TlGaO2 (C2/m) by r2SCAN (remark: doubtful) → lattice parameter c 8.254 angstrom
gamma titanium aluminide, Sb_Ti, 1 in 16 by r2SCAN → energy of substitution 1.13 eV
trinickel silicide (Pm-3m), Li_Ni, 1 in 24 by HSE06 → near-Fermi-level density of states (DOS, window half-width ≈ 0.4 eV) 0.275 states/eV per atom
Hf2PdCu (P4/mmm), (1 1 0) surface plane, 4.6 Å film by r2SCAN+SOC → electron work function 4.02 eV
Ca4PrB3O10 (Cm), Va_B^{0} (site 1 of 2), 36-atom cell, from the pure elements by r2SCAN → formation energy 8.23 eV
PdGaF6 (P-1), (0 1 0) surface plane, 7.5 Å film by r2SCAN → near-Fermi-level density of states (DOS, window half-width ≈ 0.2 eV) 0.669 states/eV per atom
Sr3Ti2O6 (I4/mmm) by PBEsol → elastic modulus C33 170.3 GPa, elastic modulus C44 59.20 GPa, isotropic Poisson ratio (VRH) 0.272
NaBe4As3 (R-3m), Va_Na^{0}, 32-atom cell, from the pure elements by SCAN → formation energy 1.90 eV
Ta2Ge (I4/mcm), Sn_Ge, 25% Sn by r2SCAN → unit-cell edge length a 6.255 angstrom, lattice parameter c 5.341 angstrom, mean distance between the dopant and its 10 nearest neighbours 2.766 angstrom, volumetric strain based on volume per atom 4.072 %
Ni7Al (I4/mmm) by PET-OMat-S (machine-learned potential) → G_Hill 89.34 GPa, polycrystalline Young's modulus (Hill) 232.8 GPa, elastic modulus C11 266.0 GPa, elastic modulus C12 161.1 GPa, elastic modulus C13 163.5 GPa, elastic modulus C33 265.6 GPa
BaAu2GeTe4 (I222), (0 1 0) surface plane, 4.0 Å film by r2SCAN → calculated band gap 1.60 eV
Hf3TaS2Se6 (P2/m) by rVV10 → E_f -1.22 eV atom⁻¹
Au3Ag2Sn3 (P63/mcm) by PBEsol → unit-cell edge length a 8.202 angstrom, lattice parameter c 5.707 angstrom, theoretical density 11.62 g/cm3, mean distance to the closest neighbouring atom 2.794 angstrom, shortest interatomic distance 2.774 angstrom
Mg2AgInS4 (Cm), (010) surface, 10.1 Å film by r2SCAN → EA 4.09 eV
anti-Th3P4-type Yb4As3, Va_As^{0}, 28-atom cell, As-rich by HSE06 (remark: doubtful: it includes the strain energy of another functional's geometry) → formation energy 0.28 eV
BeSnPAs (Cc), neutral P vacancy, 32-atom cell, from the pure elements by r2SCAN+SOC (remark: doubtful: it includes the strain energy of another functional's geometry) → formation energy 2.17 eV
Si7CGe6 (R3) by HSE06 → calculated largest energy gap near the Fermi level 1.187 eV, calculated E_LUMO − E_HOMO 1.187 eV
Ca2In2Bi3 (C2/m), (1 1 0) surface plane, 8.7 Å film by HSE06 (remark: doubtful: it includes the strain energy of another functional's geometry) → surface energy 0.45 J m⁻²
Nb6CrGa2 (P31m), Cd_Ga, 1 in 6 by PBEsol → energy of substitution 2.05 eV
Al2PBi (I-42d), Te_P, 1 in 8 by r2SCAN+rVV10 → energy of substitution 1.38 eV
CoPt2Ni2 (R3m) by MACE-MPA-0 (machine-learned potential) (remark: without LO-TO splitting) → highest optical phonon frequency at Γ 251 cm-1
Mg2PdZn5 (I4/mmm) by r2SCAN → near-Fermi-level density of states (DOS, window half-width ≈ 0.4 eV) 0.299 states/eV per atom
HfSnS3Te (Cm), Sn_S^{0} (site 2 of 6), 24-atom cell, from the pure elements by SevenNet-0 (machine-learned potential) (remark: doubtful: it includes the strain energy of another functional's geometry) → formation energy 0.68 eV
RhCo2Pt (I-4m2), (1 0 0) surface plane, 7.4 Å film by optB88-vdW → near-Fermi-level density of states (DOS, window half-width ≈ 0.2 eV) 1.510 states/eV per atom, spin polarization P close to the Fermi level -46.49 %, largest atomic spin magnetic moment 1.918 Bohr magnetons
cubic BZO (Pm-3m), Bi_Ba, 1 in 8 by PBEsol → unit-cell edge length a 4.179 angstrom, mean distance between the dopant and its 12 nearest neighbours 2.925 angstrom, volumetric strain based on volume per atom -0.100 %
HfNbTa2C4 (P-1) by HSE06 → near-Fermi-level density of states (DOS, window half-width ≈ 0.4 eV) 0.255 states/eV per atom
Cr4AuGaC2 (P-6m2), B substituting for C, 1 in 8 by r2SCAN (remark: doubtful: the cells may be in different spin or electronic states, so their differences needn't come from the stated change) → near-Fermi-level density of states (DOS, window half-width ≈ 0.4 eV) 0.684 states/eV per atom
Ga3PSb2 (Pmm2), As_Sb (site 3 of 3), 1 in 8 by r2SCAN+D3(BJ)-ATM+SOC (remark: doubtful: it includes the strain energy of another functional's geometry) → energy of substitution -0.35 eV
Mg4La2PdAu (Amm2), Cu_Au, 1 in 4 by PET-OMat-S (machine-learned potential) → energy of substitution 1.41 eV
ordered Mg0.5Zn0.5Se0.75Te0.25 (Cm) by MS1 → calculated band gap 1.95 eV
Ta5Ru (P4/mmm), (1 1 0) surface plane, 11.3 Å film by r2SCAN → mean distance to the closest neighbouring atom 2.732 angstrom, distance between the top and bottom atomic planes of the slab 9.134 angstrom, shortest interatomic distance 2.566 angstrom
Fe2Co3Ge (P-3m1), (10-10) surface, 10.3 Å film by HSE06 → near-Fermi-level density of states (DOS, window half-width ≈ 0.2 eV) 0.159 states/eV per atom, spin polarization P close to the Fermi level 65.52 %, largest atomic spin magnetic moment 3.417 Bohr magnetons